| formula | space group | case | theory | remark | result |
|---|---|---|---|---|---|
| decomposition of adsorbed Ru(acac)3 to adsorbed Ru(acac)2 and adsorbed acetylacetonate on the ruthenium (0001) surface precovered with 5.0 hydrogen atoms per square nanometer | - | 1.59 nm² cell, acac: acetylacetonate | rev-vdW-DF2 | the search may have missed a lower arrangement of the layer; DFT didn't follow the whole path | transition-state Ru–O bond length for the bond being broken 2.08 Å; absolute value of the transition-state imaginary frequency, frozen slab 42 cm⁻¹; total net Bader charge of the adsorbed species in the TS geometry -1.21 e; ZPE correction to Ea,fwd 0.00 eV |
| non-crystalline InGaZnO₄ | - | Ga atom (bonded to 5 O; 3.43 Å from the defect) at interstitial H (charge -1; as H on metal; nearest metals Zn at 1.7 Å, In at 1.8 Å, Ga at 2.9 Å, Zn at 3.0 Å and In at 3.2 Å) | DFT (r2SCAN) | not checked against measurements; a learned potential made the glass; usually not the lowest form at this charge; includes a lasting rearrangement of the glass; without the cell's charged background, about 0.2 eV higher per unit of positive charge; with the core hole its sign may differ | initial-state Ga 1s core-level binding energy shift relative to the Ga average in the defect-free film 0.34 eV; initial-state contribution to the Ga 1s binding energy shift, referenced to the same atom with no defect present 0.03 eV |
| monoclinic HfO₂ | - | Se_O, oxygen site having 4 hafnium neighbours, mean distance 2.20 Å, excess of spin-up over spin-down worth 0 μB at charge +4 and 1 μB at charge +3, charge +3 relaxed to a metastable form | DFT (r2SCAN) | it has rearranged away from the named sites; one charge is never the lowest (negative U); from an extrapolated curve; such barriers missed their lab check, and real ones can be far lower | classical barrier for electron capture at charge state +4 (configuration-coordinate diagram) 0.21 eV |
| one Mg dopant at a first-layer Ta lattice site of the Ta(110) slab | - | - | BEEF-vdW on rescaled rev-vdW-DF2 geometries | the same calculation in rev-vdW-DF2 missed its lab check on pure metals | Mg_Ta defect formation energy with chemical potentials from solid Mg and solid Ta -0.07 eV; segregation energy relative to the equivalent site 4.6 Å below the surface (negative if this site is favored) -1.14 eV |
| Si-doped, O-deficient polar orthorhombic Pca2_1 HfO₂ with Si on 3.12% of cation sites and uncompensated vacancies on 1.56% of O sites | - | zero stress, single Hf₃₁SiO₆₃ SQS, homogeneous polarization switching via Pbcm, O ions crossing the cation planes | r2SCAN+rVV10 | - | average displacement of the anions with respect to the cations 0.727 Å; average dynamical charge per anion along the switching path -2.09 e |
| pristine, atomically flat Rh(322) surface of fcc Rh | - | primitive 2D unit cell of the surface | DFT (r2SCAN) | - | surface interlayer relaxation Δd12/d0 (negative for contraction) -9.9 % |
| reaction Mo(CH3NCH2)(N(CH3)2)* → Mo(N(CH3)2)* + CH3NCH2* on Mo(111) | - | - | rev-vdW-DF2 | this method missed its lab check | forward barrier Ea,fwd, referenced to the adsorbed reactant 0.63 eV |
| C40 NbSi2(0001) / 7 atomic planes of Ta-terminated rock-salt TaN(111) / C40 NbSi2(0001) junction | - | layers named in order from the bottom, domain matching 3:7:3 in surface cells, strain within 0.6%, close-packed rows offset in azimuth by 17° then 17° relative to the preceding layer | DFT (PBEsol) | the same calculation in r2SCAN missed its lab check; an idealized interface | W_adh of the upper NbSi₂ on TaN 4.84 J m-2 |
| [Ga(H₂O)₆]³⁺(aq) + H₂P₂O₇²⁻(aq) ⇌ [Ga(H₂P₂O₇)(H₂O)₄]⁺(aq) + 2 H₂O | - | ligand, in any protonation state: pyrophosphate | r2SCAN-D4/SMD//B3LYP-D4 with no outer waters | the same calculation in ωB97M-V/SMD missed its lab check; the method's mean absolute error on like measurements is 8.8 log units | lg K for complex formation at 25 °C 20.7 |
| H-covered Si0.5Ge0.5(001)-2×1 | - | reaction H* + H* → H2(g) (recombinative desorption) at neighbouring atoms of two dimers in one row (Si-H and Si-H), 2.46 nm² cell | r2SCAN+rVV10 | one random arrangement of the alloy | transition-state interatomic distance of the H–H bond made in the reaction 0.80 Å; TS bond length of the shorter of the two Si–H bonds that are cleaved 2.29 Å; TS bond length of the longer of the two Si–H bonds that are cleaved 2.32 Å; lower bound on the TS imaginary frequency 302 cm⁻¹ |
| the gas-phase ion-pair formation e⁻ + AlH3(py) → AlH3⁻ + pyridine⁺ + e⁻ | - | py: pyridine | B2GP-PLYP-D3(BJ)//ωB97X-D3(BJ) | not checked against measurements | thermodynamic threshold (T = 0 K) 10.12 eV |
| the gas-phase dissociative electron attachment e⁻ + ZrCl(OMe)2 → ZrCl(OMe) + OCH3⁻ | - | - | B2GP-PLYP-D3(BJ)//ωB97X-D3(BJ) | not checked against measurements; a ground state's spin is unsure | thermodynamic threshold (T = 0 K) 3.81 eV |
| Ge in place of Al at the 180° domain wall on (10-10) in wurtzite AlN | - | the zigzag inversion boundary IDB*, charge +1, one defect per 93 Å² of wall, wall moving held flat | HSE06 on r2SCAN+rVV10 geometries | not checked against measurements | Eb of the pristine domain wall (same wall area) 3.071 eV |
| an adlayer of atomic H on Si-terminated C49-TiSi2(021) (axes a < c < b) | - | 1.36 nm² cell | r2SCAN+rVV10//rev-vdW-DF2 | not checked against measurements; the surface itself rearranges | E_form per adsorbate (mean, 22.1 nm⁻², H₂(g) reference) -0.15 eV; E_form per adsorbate (mean, 23.6 nm⁻², H₂(g) reference) -0.12 eV |
| Y–O bond cleavage in Y(OH)₂(H₂O)-OY(OH)₂(H₂O) (a cluster model of Y₂O₃) by HF together with H₃O⁺ in aqueous solution | - | explicit solvation by 3 extra waters, 1 molar etchant in preassociated form, bond from metal to entering group formed first | ωB97M-V/C-PCM//B3LYP-D4 | this method missed its lab check; in ωB97M-V/SMD it lies below a neighboring minimum, so is no barrier from that side; includes the metal's uptake of water; the metal may hold too few waters; forms with a further bridge, which can be much lower, were left out | Gibbs free energy of TS3 (Y-O bond cleavage) relative to the separated reactants at 25 °C -184.3 kJ mol⁻¹ |
| gas-phase electron-impact dissociative ionization Ru(O₂CH) + e⁻ → O₂CH⁺ (rearranged) + Ru + 2e⁻ | - | - | B2GP-PLYP-D3(BJ)//ωB97X-D3(BJ) | not checked against measurements; an atom's spin-orbit lowering may be too small | thermodynamic threshold (T = 0 K) 11.24 eV |
| metal-insulator-metal stack (amorphous SiO₂, W(110) electrodes, O excess of 1.8 atoms/nm²) | - | O atom (bonded to 2 Si at 1.62 to 1.63 Å with an angle of 133°; 3.2 Å into the amorphous SiO2 from the electrode's outer plane) in a stack | PBEsol ΔSCF on r2SCAN geometries | atoms' shifts narrowly missed their lab check; one small model of the interface; the stack has a lower, rebuilt form; the oxide's binding energies are probably too high | O 1s XPS peak position in binding energy (EF = 0, calibrated to one measured peak) 532.34 eV |
| interstitial Cl in amorphous In-Ga-Zn-O with an In:Ga:Zn atomic ratio of 1:4:1 | - | at a site hosting a chloride anion at q = -1, Cl coordinated to Ga (2.30 Å) and In (2.55 Å), EF = EC, ½Cl₂ reference | HSE06 (relaxed in HSE06) | a learned potential made the glass; not checked against measurements; one site in one model; includes a lasting rearrangement of the glass | defect formation energy, q = -1 -0.76 eV |
| ordered Hf₀.₅Zr₀.₅O₂ | Pc | Ti_Hf, polar orthorhombic phase, Hf and Zr in alternate (001) planes, charge +2, spin 1, about C1 symmetry, nucleus: O with 1 Ti at 1.90 Å, 1 Zr at 2.25 Å and 1 Hf at 2.53 Å, 2.75 Å from the atom with the most spin | hybrid DFT (HSE06) | a lower, rearranged state exists | ¹⁷O principal hyperfine coupling constant (smallest in magnitude) 11.8 MHz; principal component of A(¹⁷O) with the second-largest magnitude 12.6 MHz; oxygen-17 hyperfine interaction tensor eigenvalue farthest from zero -100 MHz; core-polarization contribution to the ¹⁷O isotropic hyperfine coupling constant 33.2 MHz |
| WHOCl₃* + H* → WOCl₃* + H₂* on W(110) | - | - | rev-vdW-DF2 | this method puts whole depositions too far uphill | ΔEr (each adsorbed species calculated separately) 0.30 eV |
| 3C-CSi | F4̄3m | Liᵢ, charge state +1 | DFT (PBEsol) | - | diagonal element of the isotropic on-site force-constant matrix of Li 14.1 eV/Å² |
| OH-covered SiO₂ (0001) surface (α-quartz model) with 9.7 silanediol-type hydroxyls per nm², counted as OH | - | etch step (*O)2SiF2 + HCl(g) → (*O)SiClF2 + *OH (HCl breaking the Si-O back bond), lateral cell area of 1.44 nm² | HSE06-D3(BJ)//r2SCAN+rVV10 | not checked against measurements | adsorption energy of the unreacted molecule (negative = exothermic) -0.52 eV; reaction energy referenced to the separated reactants 0.71 eV; product energy relative to the isolated reactants, at the most favourable site found 0.21 eV |
| isolated Mg⁰–Ta⁰ atom pair | - | lowest electronic state found, head-on collision, vs. center-of-mass energy | scalar-relativistic r2SCAN | not checked against measurements | r_min(E = 300 eV) 0.759 Å; r_min(E = 1000 eV) 0.538 Å; r_min(E = 3000 eV) 0.3712 Å |
| Si substituting for Ni at the Σ3 (111)[1-10] symmetric tilt grain boundary in CsCl-type NiAl | - | one solute atom per 0.57 nm² | RPBE | not checked against measurements | change in ideal work of separation per segregant atom, Rice-Wang thermodynamic model, segregant remaining at its as-fractured site (negative if embrittling) -0.74 eV |